Q: What does MACE-MPA-0 (machine-learned potential) give for TlInSeCl6 (No. 82) (-2.4% uniaxial strain along [001], other dimensions held)?
A: The E(ε) − E(0) is 0.782 meV per atom and the applied uniaxial stress (σ > 0 for tension) is -0.367 GPa.

Q: What does PET-OMAD-S+D3(BJ) (machine-learned potential) give for Te2Se (No. 160) (-1.2% biaxial strain in the (0001) plane)?
A: The E(ε) − E(0) is 1.394 meV per atom and the average in-plane stress (tensile positive) is -0.688 GPa.

Q: What does vdW-DF2 give for Si7C (No. 25) (-1.6% uniaxial strain along [100])?
A: The E(ε) − E(0) is 2.638 meV per atom and the applied uniaxial stress (σ > 0 for tension) is -2.865 GPa.

Q: What does r2SCAN give for InGa5BAs7 (No. 160) (+1.5% uniaxial strain along [0001])?
A: The E(ε) − E(0) is 2.302 meV per atom and the applied uniaxial stress (σ > 0 for tension) is 2.212 GPa.

Q: What does r2SCAN+D3(BJ) give for InGa3Te2S2 (No. 156) (+2.25% shear strain between [1-100] and [11-20])?
A: The E(ε) − E(0) is 1.277 meV per atom and the shearing stress is 0.676 GPa.

Task: estimate the LDA result for Bi2Se2IBr (Pm) (+2.4% uniaxial strain along [001]).
Answer: E(ε) − E(0) 1.748 meV per atom and applied uniaxial stress (σ > 0 for tension) 0.752 GPa

Task: estimate the PET-MAD-S 1.6 (machine-learned potential) result for In3GaTeS3 (No. 6) (+1.5% biaxial strain in the (001) plane).
Answer: E(ε) − E(0) 1.707 meV per atom and average in-plane stress (tensile positive) 0.671 GPa

Task: estimate the GFN1-xTB (tight binding) result for GeSi2 (No. 119) (+2.4% uniaxial strain along [001], other dimensions held).
Answer: E(ε) − E(0) 4.750 meV per atom and applied uniaxial stress (σ > 0 for tension) 2.732 GPa

Task: estimate the r2SCAN+D3(BJ) result for ordered Sr0.5Ca0.5S (No. 123) (-1.5% biaxial strain in the (001) plane).
Answer: E(ε) − E(0) 5.896 meV per atom and average in-plane stress (tensile positive) -2.528 GPa

Task: estimate the r2SCAN+D3(BJ)-ATM result for Sr2HfO4 (No. 55) (+3% biaxial strain in the (001) plane).
Answer: E(ε) − E(0) 20.17 meV per atom and average in-plane stress (tensile positive) 6.983 GPa

Task: estimate the PBEsol result for Pb6CdSTe6 (No. 160) (+1.5% biaxial strain in the (0001) plane, other dimensions held).
Answer: E(ε) − E(0) 4.544 meV per atom and average in-plane stress (tensile positive) 1.504 GPa

Task: estimate the SevenNet-l3i5 (machine-learned potential) result for NbRh2Hg (No. 139) (+2% biaxial strain in the (001) plane, other dimensions held) (remark: doubtful: it relaxed to a cell whose proportions differ from the given one's by over 8%).
Answer: E(ε) − E(0) 14.13 meV per atom and average in-plane stress (tensile positive) 6.438 GPa